## gaseous NbEtCl4⁺, doublet, cation of: tetrachloro(ethyl)niobium
ωB97X-D3(BJ) results
stockholder (Hirshfeld) charge on Nb: 0.81 e
Hirshfeld fragment charge of C2H5: 0.19 e
Hirshfeld charge q(Cl) per atom: 0.00 e
Nb Hirshfeld spin population: 0.13
ethyl ligand spin population from Hirshfeld analysis: 0.74
Hirshfeld spin on each Cl: 0.03

## amorphous TiO2 surface with an OH density of 4.1 nm⁻², butanal adsorbed, surface cell area 1.46 nm², p = 10 Pa
transition-state theory on rev-vdW-DF2//r2SCAN+rVV10 results
remark: not checked against measurements; one patch of a glass that a learned potential made
log10 of the fractional coverage of physisorbed or chemisorbed intact molecules in equilibrium with the gas at 250 °C, not counting reactions: -4.5

## SiO2 (amorphous, Si:OH = 6:1, model formula Si36O75H6), one H2O molecule, at the bottleneck of one simulation cell, within a ring of 12 Si and 12 O, centered 2.13 Å from the nearest atom of the unperturbed glass, shortest contact H···O 1.93 Å
r2SCAN+rVV10 results
remark: the glass is a bond-switching model; a lower path may be missing
distance covered in the barrier-crossing hop: 3.7 Å
maximum net host-atom displacement Δr_max for the jump: 0.9 Å
migration energy E_m for that individual jump from its shallower side, computed with coarser settings: 0.08 eV
activation energy for that single hop out of the deeper well (coarser computational settings): 0.64 eV

## strained Si(001)-2x1:H (−3.0% in-plane, negative for compression), reaction H* + H* → H2(g) (recombinative desorption) at neighbouring atoms of two dimers in one row (Si-H and Si-H), in-plane supercell area 2.22 nm²
ωB97M-V//r2SCAN+rVV10 results
remark: r2SCAN+rVV10 missed its lab check on barriers
activation energy E_a: 2.81 eV
activation energy of the reverse reaction starting from the adsorbed products: 0.10 eV
max(E_j − E_i) over all states i and later states j of the reaction path, including the desorbed state: 2.81 eV

## the reaction Al(N(CH3)2)(C2H5)2* → Al(C2H5)2* + N(CH3)2* on Al-terminated Al3Ti(110)
optB88-vdW//rev-vdW-DF2 results
remark: this method puts whole depositions too far uphill
ΔE_r (each adsorbed species calculated separately): 0.09 eV

## amorphous HfO2 surface with an OH density of 6.7 nm⁻², reaction [C2H3O2]* + HfCp2Cl2 → Cl* + [C2H3O2]Hf(C5H5)2Cl* (HfCp2Cl2 = dichlorobis(cyclopentadienyl)hafnium) at a full inhibitor layer of acetic acid (bound by AcOH + OH* → C2H3O2* + H2O; 6.7 per nm²), less one molecule per cell,, in-plane cell area 1.19 nm²
r2SCAN+rVV10 results
remark: not checked against measurements; one patch of a glass that a learned potential made
final-state energy with products adsorbed, relative to reactants at infinite separation: 0.28 eV

## amorphous SiO2 after drying, with 1.4 free OH/nm² and exposed, strained Si centers, surface O atom (bonded to Si, and to Si of the adsorbate; 0.9 Å below the adsorbate-free surface's top heavy atom) beside reacted SiH3(NiPr2) (split into C6H16NSi (on O) and H (on Si)), at a coverage of 0.69/nm²
PBEsol ΔSCF on r2SCAN+rVV10 geometries results
remark: its lab check passed, but had no case like this; one small patch, and a learned potential made the glass; the surface is metastable, as it has a lower form; other products may be lower
O 1s binding energy (referenced to the vacuum level of the adsorbate-free surface, calibrated to one measured line): 537.51 eV
O 1s core-level shift with respect to the substrate line: -0.67 eV

## aniline adsorbed on bare bixbyite Y2O3(111), coverage 0.52 per nm², intact
r2SCAN+rVV10 results
ΔE_ads (negative means binding): -1.80 eV

## gas-phase dissociation ScEtCl2⁻ (rearranged) → ScCl2 + C2H5⁻
ωB97M-V//ωB97X-D3(BJ) results
remark: not checked against measurements; unsure, as CCSD(T) disagrees
reaction energy for dissociation at 0 K: 4.30 eV

## Ti(cyclo[CCHCHCHCH])Cp adsorbed on Si-terminated C49-TiSi2(021) (axes a < c < b)
optB88-vdW//rev-vdW-DF2 results
remark: the same calculation in rev-vdW-DF2 missed its lab check
formation energy relative to Ti(s), CH4(g) and H2(g): 8.01 eV

## In-Ga-Zn oxide (amorphous, 1:3:6 metal atomic ratio), O atom (neighbours Ga at 1.80 Å (which has 4 O), Zn at 1.96 Å (5 O), In at 2.14 Å (5 O)), sample 2, generated by quenching, no defect introduced, smeared by 1 eV, energy axis anchored to the peak position measured for ZnO
r2SCAN with a full core hole results
remark: not checked against measurements; a learned potential made the glass
O K-edge absorption intensity at the top of peak 1 of 3 (as a cross section): 0.82 Mb
maximum cross-section σ_max of O K-edge absorption peak 2 of 3: 0.84 Mb
peak absorption cross section σ_peak at the oxygen K edge (3rd peak out of 3): 1.04 Mb

## AlN(0001), with OH on three in four of the top Al atoms and H2O on the rest, etch step *Al + *OH + HF(g) + NH3(g) → *Al-F + H2O(g) + NH3(g) (HF turning OH into H2O, with NH3 as the proton's relay), 1.00 nm² cell
r2SCAN+rVV10 results
remark: one edge is a state of the slab's back; other bonds change too; the polar slab has an unscreened field; the surface is metastable, as it has a lower form
computed HOMO–LUMO gap of the thin slab after the step (including surface states, any gaseous product removed): 3.26 eV

## wurtzite GaN, Os at the Ga position, net spin moment: 0 μB for charge +1, 1 μB for charge 0
HSE06 results
E(+/0) - E_VBM: 2.87 eV
E_CBM - E(+/0): 0.34 eV

## the fourth intermediate in the aqueous oxidation of the Ge-Si bond of Ge(OH)3-SiH3 (a cluster model of SiGe) by HO2⁻, 3 further explicit waters, etchant at 1 mol/L, multistep oxidation; at this point: with the bond broken and nothing in its place
B3LYP-D4/C-PCM results
Ge(central)–Si(leaving) bond length: 4.962 Å

## SiCl overlayer on the Si-terminated (011) face of IrSi (b < a < c axis setting), slab cell with a surface area of 1.57 nm²
r2SCAN+rVV10//rev-vdW-DF2 results
remark: not checked against measurements; the surface itself rearranges; at best metastable in rev-vdW-DF2
integral formation energy per adsorbate at 10.8 nm⁻² coverage, vs. SiH4(g), HCl(g) and H2(g): -1.30 eV

## substitutional hydrogen on an oxygen site, H_O, in amorphous indium gallium zinc oxide (In:Ga:Zn = 2:1:1), H attached to both Zn (1.65 Å) and In (2.04 Å), 2.78 Å from the closest O, charge state q = +1
r2SCAN results
remark: a learned potential made the glass; this method's wavenumbers just missed their lab check
highest H vibrational frequency in the harmonic approximation: 1497 cm⁻¹
Bader charge of H: -0.46 e

## InGaZnO4 (amorphous), Zn atom (bonded to 4 O; to 3 O without the defect; 3.08 Å from the defect) at an O vacancy holding one H (charge -1; as H on metal; the missing O was bonded to 2 Ga and 1 Zn; nearest metals Ga at 1.9 Å, Zn at 2.1 Å, Ga at 2.7 Å, Ga at 3.1 Å and Zn at 3.4 Å)
r2SCAN results
remark: such values missed their lab check; a learned potential made the glass; it may ionize in a larger cell; metals trap two of the electrons, and in HSE06 such forms are almost never as stable as charge +1
electric quadrupole interaction constant C_Q(⁶⁷Zn): 42.7 MHz
asymmetry parameter η of the electric field gradient tensor: 0.24

## loss of one F atom from adsorbed MoO2F2 to the Mo(111) surface, leaving MoO2F* and F*
rev-vdW-DF2 results
remark: this method puts whole depositions too far uphill
ΔE_r (each adsorbed species calculated separately): -0.37 eV

## gaseous ZrH2
PBE0-D3(BJ) results
remark: a ground state's spin is unsure
E_BS − E_T (broken-symmetry singlet vs triplet): 15.0 kJ/mol

## Ru (space group P63/mmc), Al on Ru's site at the coherent twin boundary on (10-11)
r2SCAN results
remark: not checked against measurements
E_seg at the tighter in-plane site of the fault, negative for binding: -0.422 eV

## gamma-MoNi3, (010)-oriented top face, current lying in the (010) plane and normal to [100], single-crystalline, specularity p = 0, a axis shorter than b
r2SCAN + a Boltzmann size-effect model results
remark: not checked against measurements; its bulk resistivity comes from a calculation that missed its lab check
line resistivity at 295 K (5 nm CD, aspect ratio 1): 142 μΩ·cm
line resistivity at 295 K (10 nm CD, aspect ratio 1): 97.2 μΩ·cm
line resistivity at 295 K (20 nm CD, aspect ratio 1): 75.8 μΩ·cm

## hydrolysis of the Si–O bond in the SiO2 cluster model Si(OH)3-OSiH3 by H2O in aqueous solution, model with 6 extra explicit waters, reacting associatively in pure water
ωB97M-V/SMD//B3LYP-D4 results
remark: this method missed its lab check
gas-phase electronic contribution to the activation free energy at 25 °C: -23.9 kJ/mol
continuum solvation contribution to ΔG‡ at 25 °C: 22.2 kJ/mol
zero-point component ΔE_ZPE of the Gibbs activation energy at 25 °C: 20.4 kJ/mol
thermal enthalpy contribution to ΔG‡ at 25 °C: -8.8 kJ/mol
entropic contribution (−TΔS‡) to the Gibbs free energy of activation at 25 °C: 68.1 kJ/mol

## amorphous Si3N4 with 4.3 NH2 and 4.3 NH per 100 Å² of surface, reaction N-H* + MoO2Cl2 → N-MoO2Cl* + HCl at a full inhibitor layer of benzoic acid (bound by PhCOOH + NH2* → C7H5O2* + NH3; 4.3 per nm²), in-plane cell area 1.16 nm²
r2SCAN+rVV10 results
remark: not checked against measurements; an unconfirmed saddle; its edge-sharing tetrahedra may be unusually reactive; one patch of a glass that a learned potential made; the slab has a lower form
ΔE_TS (vs. separated reactants): 1.89 eV
activation barrier from the adsorbed state: 2.31 eV

## InP (F-43m) with Si on 3.12% of the In sites (6.1×10²⁰ cm⁻³), periodic array of neutral dopants, at the undoped r2SCAN+rVV10 lattice, no spin-orbit coupling
r2SCAN results
remark: not checked against measurements
host-core-aligned shift of the valence band maximum (VBM) with doping: -0.060 eV
unfolded spectral weight of the valence band maximum: 96 %
Si share of the VB edge: 0.3 %
shift of the conduction band minimum on doping, referenced to the host atomic cores: -0.131 eV
retained spectral weight at the conduction band minimum (CBM): 91 %
Si share of the CB edge: 2.8 %

## adsorbed SiBr2Cl2 on silicon-terminated MoSi2(10-11) (hexagonal polymorph)
RPBE//rev-vdW-DF2 results
remark: the same calculation in rev-vdW-DF2 missed its lab check
binding energy to the surface (negative if bound): 0.26 eV
formation energy relative to HCl(g), SiH4(g), HBr(g) and H2(g): -2.43 eV

## (411) twin boundary in rutile SnO2
HSE06 results
remark: not checked against measurements; a lower structure may exist
γ_GB: 1.791 J/m^2

## gas-phase reaction Hf(NMe2)3(OEt) → HfH(NMe2)3 + MeCHO
transition-state theory on r2SCAN-D4//PBE0-D3(BJ) results
remark: not checked against measurements; the saddle lies below the separated products; a lower saddle may have been missed
decadic logarithm of k∞ in s⁻¹ at a temperature of 200 °C: -10.9
decadic logarithm of k∞ in s⁻¹ at a temperature of 300 °C: -6.7
decadic logarithm of k∞ in s⁻¹ at a temperature of 400 °C: -3.8

## a shorted capacitor of wurtzite GaN (0001) between Pt(111) electrodes, 8 cation planes thick, fcc Pt strained to fit the film, abrupt single-domain model
r2SCAN+rVV10 results
remark: the same calculation in HSE06 missed its lab check; in GaN, electron barriers came out too high and hole barriers too low
E_C − E_F at the interface that the polarisation points away from: 1.41 eV
electron barrier height for polarization directed toward the interface: 1.52 eV
p-type Schottky barrier with polarisation pointing away from the interface: 0.91 eV
Φ_p (P pointing toward the interface): 0.80 eV

## adlayer of CH2CHCH2 on the Si-terminated (011) surface of MnP-type RhSi (lattice parameters b < a < c), slab cell with a surface area of 1.58 nm²
rev-vdW-DF2 results
remark: lies above a mixture of thinner and denser layers in rev-vdW-DF2
work function at an adsorbate density of 6.9 nm⁻²: 4.24 eV
average Bader charge per adsorbate at a coverage of 6.9 nm⁻²: -0.50 e

## the gas-phase dissociative ionization e⁻ + GeH2Cl → GeHCl⁺ + H + 2 e⁻
CCSD(T)//ωB97X-D3(BJ) results
remark: not checked against measurements
E_th (thermochemical, 0 K): 11.34 eV

## the reaction CH3N(CH2)CHCN(CH3)CH3* + O* → CH3N(CH)CHCN(CH3)CH3* + OH* on Co(0001)
rev-vdW-DF2 results
r(C···H) of the scissile bond in the transition structure: 1.53 Å
H–O distance in the transition state, forming bond: 1.23 Å
TS imaginary mode frequency with a frozen slab (absolute value): 1552 cm⁻¹
net Bader charge of the adsorbate at the transition state: -1.57 e
ZPVE correction to the forward barrier height: -0.14 eV

## La(C4H4O6)(H2O)7⁺ (aq), capped square antiprismatic, singlet, ligand bound by 2 carboxyl O, protonated at alcohol O ×2; ligand, in any protonation state: L-tartrate
B3LYP-D4/C-PCM with no outer waters results
min. La–O bond length (ligand carboxyl O): 2.561 Å
d_max(La–O_carboxyl): 2.614 Å
shortest lanthanum–water bond length: 2.658 Å
longest La–O(aqua) distance: 2.694 Å